Simulation summary

[G0W0 with the Bethe-Salpeter equation (from r²SCAN)] calcium tin oxide (Ca2Sn3O8) [C2/m, monoclinic] (remark: estimated for the indirect exciton, with the direct one at 4.85 eV): calculated optical gap E_opt from G_0W_0 plus the Bethe-Salpeter equation = 4.55 eV
[r2SCAN] titanium tungsten oxide (Ti2WO6) [P-31m, trigonal]: volume = 10.5 Å³/atom
[r2SCAN] BaZn(BO3)F [P-6, hexagonal]: formation energy = -2.81 eV atom⁻¹
[the study of doping limits (r²SCAN+rVV10, against HSE06's band edges)] Cu2HgSnSeS3 [Cm]: n-type doping limit below the conduction band minimum = -0.014 eV, p-type pinning energy relative to the VBM = 0.14 eV
[r2SCAN] delafossite LuAgO2 [R-3m], (01-12) surface: ionization potential (IP) = 5.30 eV
[r²SCAN+U] Gd2W2O9 [P21/c]: density = 8.50 g/cm^3, decomposition energy ΔEd (compound minus competing phases) = -3 meV per atom
[DD-r²SCANH with spin-orbit coupling] CuGa2AsTe2 [I-4m2]: minimum direct energy gap less the fundamental gap with the dielectric-dependent hybrid DD-r²SCANH = 0.00 eV
[r2SCAN] V2SiC [P6_3/mmc, hexagonal]: modulus of rigidity = 130 GPa, Young modulus = 326 GPa
[the study of adsorption in HSE06+D4 (starting from r²SCAN's structures)] luzonite Ga3AlAs4 [P-43m], (100) surface: energy of adsorption of CO from the D4-corrected HSE06 hybrid functional = -0.27 eV
[r2SCAN] L21 Co2MnGe: minimum anti-site pair energy = 1.04 eV
[r2SCAN] TiSi2O6 [C2/c, monoclinic]: calculated Eg (direct) = 3.91 eV
[r2SCAN] Ca16TiSi7O32 [P1, triclinic]: incompressibility = 107 GPa